Simulation summary

gaseous Mo(PF3)4, name: tetrakis(trifluorophosphine)molybdenum | binary-encounter-Bethe (BEB) theory on G0W0 levels//ωB97X-D3(BJ) (remark: not checked against measurements) | total electron-impact ionization cross section at the peak 29.5 Å² | electron kinetic energy at the ionisation cross-section peak (E_peak) 102 eV
Si3H8(a) + I(a) → SiH3SiH2SiH2(a) + HI(a) step on the Si termination of HfSi(210) (axis lengths b < c < a) | r2SCAN+rVV10//rev-vdW-DF2 (remark: the same calculation in rev-vdW-DF2 missed its lab check; an adsorbate has partly split) | activation energy relative to the separately adsorbed reactants 1.24 eV
the aqueous cleavage of the Si-Si bond of SiH2(OH)-Si(SiH3)2GeH3 (a cluster model of SiGe) by HF2⁻, 3 further explicit waters, etchant at 1 mol/L, associative path | LC-ωPBE-D3(BJ)/SMD//B3LYP-D4 (remark: this method missed its lab check; rough, as its top isn't a saddle) | maximum Gibbs energy rise from the reactants or any minimum to a later transition state at 25 °C 59.1 kJ/mol | per-bond log10 TST rate (rate in s⁻¹) for 1 M etchant at T = 25 °C 2.4
a 5-atom Nb cluster on α-cristobalite SiO2(101) with 2.4 OSiMe3 and 2.4 OH per nm², lowest form found, unreacted with the surface | r2SCAN+rVV10 (remark: this method missed its lab check; an atom lies within the surface; may include a change of the surface itself; rests on an intact structure that is metastable against reacting with the surface) | Eb = [n E_adatom/slab − E_cluster/slab − (n − 1) E_slab]/n 2.83 eV | energy to remove one atom from the cluster as an isolated adatom 4.04 eV
hydroxylated rutile SnO2(110), with 4.7 terminal OH and 4.7 bridging OH per nm², ordered monolayer of the aminosilane C16H37NSi (O-H* + R-SiMe2(NMe2) → O-SiMe2R* + HNMe2, R = dodecyl), molecules packed at 3.11 per nm², 2 to a cell | rev-vdW-DF2 (remark: not checked against measurements; sensitive to the slab's thickness) | ΔE_rxn per molecule (vs uncoated surface + gas, negative if favourable) -1.10 eV | reaction energy per unit area relative to the uncoated surface and gas-phase molecules (negative = favorable) -3.4 eV/nm²
monoclinic ZrO2 (P21/c), N on O's site next to Si on Zr's site, charge +2, spin 1/2, on the O site with 3 Zr at a mean 2.09 Å, about C1 symmetry, nucleus: O with 1 N at 1.36 Å and 2 Zr at 2.08 to 2.20 Å, 1.36 Å from the atom with the most spin | r2SCAN on HSE06 geometries | quadrupolar coupling constant χ of oxygen-17 -10.7 MHz | spin density integrated over the atom's Voronoi cell 0.172 electrons
C vacancy near the nitrided SiO2/4H-SiC interfaces on both polar faces, 1.3 Å into the 4H-SiC from interface 1, the Si face, (0001), of 4H-SiC against nitrided SiO2, at a site bonded to 4 Si | TASK (remark: one site in one model; shallow levels aren't counted; the defect moves or rebonds away from this site) | stable charge state at the VBM of 4H-SiC 2 e | thermodynamically stable charge state with the Fermi level at the 4H-SiC CBM -2 e
BaTiO3 in the perovskite structure with 1 Na and 1 Nb substituting for Ba and Ti, respectively, per 8 f.u., 1 SQS cell, unstressed, sp. gr. R3m, apc ≤ bpc ≤ cpc | r2SCAN+rVV10 (remark: not checked against measurements; includes local shifts around the defects) | avg. Ti polar shift ∥ a 0.100 angstrom | avg. Ti polar shift ∥ b 0.100 angstrom | mean Ti polar displacement along the c axis 0.100 angstrom
sapphire (Al2O3), gold substitutional on aluminum (Au(Al)), M_tot = 0 μ_B at q = +2, M_tot = 1 μ_B at q = +1 | DD-r2SCAN | (2+/1+) defect level above the top of the valence band 2.64 eV | (2+/1+) defect level below the bottom of the conduction band 7.50 eV
OH/NH-terminated β-Si3N4(0001) (6.0 OH nm⁻², 6.0 NH nm⁻²), band of the symmetric Hf-N stretch of N bonded to two C and Hf (mixed with the rock of CH3 bonded to N; symmetric N-C stretch of CH3 bonded to N; one mode per cell) at the reacting site after the step O-H* + Hf(NMe2)4 → O-Hf(NMe2)3* + HNMe2, 1.5 nm² surface cell | GGA-PBEsol (remark: the product may have lower forms) | d_avg of the bonds involved in the stretching mode 2.009 angstrom
one adsorbed Nb atom on an Ru(10-10) substrate | transition-state theory on RPBE with PBEsol's prefactor (remark: the same calculation in r2SCAN+rVV10 missed its lab check on barriers; the program warned about an electronic state; the slab's magnetism may be an artefact) | hop frequency per pathway in the easiest direction at 25 °C 2.5e+08 s⁻¹ | hop frequency per pathway in the easiest direction at 100 °C 1.8e+09 s⁻¹ | hop frequency per pathway in the easiest direction at 250 °C 1.8e+10 s⁻¹ | hop frequency per pathway in the easiest direction at 400 °C 6.2e+10 s⁻¹
Si-Ge bond breaking by OH⁻(aq) in SiGe modeled as a Si(OH)3-Ge(GeH3)3 cluster, 3 extra explicit H2O, [etchant] = 1 M, associative pathway | ωB97M-V/SMD//B3LYP-D4 (remark: this method missed its lab check) | reactant-complex free energy at 25 °C, referenced to the free reactants -17.7 kJ/mol | first transition-state free energy referenced to the reactants at infinite separation (silicon–oxygen bond formation, 25 °C) 34.7 kJ/mol | ΔG(INT1, adduct) at 25 °C relative to separated reactants -4.2 kJ/mol | ΔG(IM2) relative to isolated reactants (bond cleaved, new group on central atom, T = 25 °C) -66.8 kJ/mol | Gibbs energy ΔG of transition state 3 (hydrogen transfer step) with respect to infinitely separated reactants at 25 °C -38.8 kJ/mol | G(product complex) − G(separated reactants) at 25 °C -102.6 kJ/mol
reaction HfCp2(NH)* → HfCp2N* + H* on Hf/N-terminated HfN(100) | harmonic transition-state theory on r2SCAN+rVV10//rev-vdW-DF2 (remark: the same calculation in rev-vdW-DF2 missed its lab check on barriers; an adsorbate's ring lies on the surface, and has nearly left its metal) | log10(kf/s⁻¹) at 200 °C -5.8 | log10(kf/s⁻¹) at 300 °C -2.5 | log10(kf/s⁻¹) at 400 °C -0.3 | log10(k_rev/s⁻¹) at 300 °C, per site at unit coverages -3.3
Ni2Si (Pnma), Sb migration by the interstitial mechanism, axes b < a < c | optB86b-vdW on r2SCAN geometries (remark: not checked against measurements; the whole cell distorts, so it may depend on the cell's size) | activation energy for migration in the [010] direction 1.80 eV | activation energy for migration in three dimensions 1.98 eV | solution energy at the highest saddle point, relative to bulk Sb 7.16 eV
H-terminated Ge(110) (one H per surface Ge atom), etch step (*Ge)(*GeH)2GeF + F2(g) → (*GeH)2GeF2 + *GeF (F2 breaking the Ge-Ge back bond), cell area 1.36 nm² | r2SCAN+rVV10 | outward dipole difference per cell, μ_final − μ_initial, between the surfaces after and before the step, with any gaseous product desorbed -0.38 e Å
CN4Si2 (Aea2), silver substitutional on silicon (Ag(Si)), each chemical potential set to the energy per atom of the pure element | HSE06 hybrid DFT (remark: not checked against measurements) | defect formation energy at mid-gap 7.84 eV | favored charge state for the Fermi level at the gap center -2 e | charge-state +2 formation energy (EF at the VB maximum) 7.07 eV | charge-state +1 formation energy (EF at the VB maximum) 7.79 eV | charge-state -1 formation energy (EF at the VB maximum) 11.48 eV | charge-state -2 formation energy (EF at the VB maximum) 13.62 eV
Al7BN8 (Cm), sodium substitutional on aluminum (Na(Al)), atomically ordered alloy, substitution at the 4b Wyckoff site, 4 neighbouring N atoms, average site–N distance 1.90 Å | DD-RSH-CAM (remark: this charge state isn't settled) | dNN(Na–N) at q = +4 2.20 angstrom | displacement of Na from the lattice site in charge state +4 1.75 angstrom | dNN(Na–N) at q = +2 2.15 angstrom | displacement of Na from the lattice site in charge state +2 0.94 angstrom | dNN(Na–N) at q = +1 2.13 angstrom | displacement of Na from the lattice site in charge state +1 0.78 angstrom
Al2Pt (Fm-3m), fluorite-type structure, at 8 GPa hydrostatic pressure, shear on (001) along [110] with other stresses relaxed, stress and strain relative to the pressurized state | RPBE | true (Cauchy) shear stress when sheared by 1.4% 0.63 GPa | true (Cauchy) shear stress when sheared by 3.5% 1.48 GPa | true (Cauchy) shear stress when sheared by 7% 2.99 GPa
β-Ga2O3, iron–lithium defect pair (Fe(Ga)–Li(i)), global-minimum configuration found for each charge state | DD-r2SCAN (remark: not checked against measurements) | Ω_rel at q = 0 9.7 Å³
ferroelectric orthorhombic HfO2, carbon–yttrium defect pair (C(O)–Y(Hf)), charge -1, at a 4-fold site of O, C1 symmetry, atom: the defect's C, with 1 O, 3 Hf and 1 Y as neighbours | r2SCAN meta-GGA | largest wavenumber from the one-atom partial Hessian (rest of the lattice frozen) 823 1/cm | second-highest vibrational wavenumber from the single-atom partial Hessian (all other atoms frozen) 575 1/cm | Einstein wavenumber along the softest principal axis (all other atoms fixed) 548 1/cm
AlGaSb2 (P-4m2), boron interstitial defect (B(i)), alloy with an ordered atomic arrangement | DD-RSH-CAM (remark: a lower state may be missing; the guest may have taken a host atom's site; a further charge may be stable; this method missed its lab check) | most positive thermodynamically stable charge state 1 e
amorphous In-Ga-Zn oxide (In:Ga:Zn = 2:3:1), O atom (bonded to 2 In and 1 Ga at 1.86 to 2.14 Å) (the highest in coupling of 3 such), defect-free, quenched sample 3 | LAK on r2SCAN geometries (remark: such values missed their lab check; a learned potential made the glass) | oxygen-17 quadrupolar coupling C_Q 4.67 MHz
c-Si, gold–iron defect pair (Au(Si)–Fe(i)), charge 0, spin 3/2, about Cs symmetry, nucleus: Si with 4 Si at 2.35 to 2.41 Å and 1 Fe at 2.64 Å, 2.64 Å from the atom with the most spin | PBEsol on HSE06 geometries (remark: another electronic state than HSE06's; not a gapped ground state in this method) | spin density integrated over the atom's Voronoi cell 0.015 electrons
clean (010) face of orthorhombic NiSi (Pnma, shortest axis b), N atom (bonded to 2 C and Si) of intact adsorbed SiH2(NEt2)2, surface coverage 0.44 nm⁻² | r2SCAN ΔSCF on r2SCAN+rVV10 geometries (remark: its lab check passed, but had no case like this; the thin slab distorts; the surface is metastable, as it has a lower form) | BE(N 1s) relative to the Fermi edge with single-line experimental calibration 398.68 eV